formula	space group	system	method	electronic dielectric constant supplied to AMSET
MgNb4Se8	F-43m	temperature: 600, bands: hse06, carriers: holes, doping: 19	perturbation theory (r2SCAN)	13.8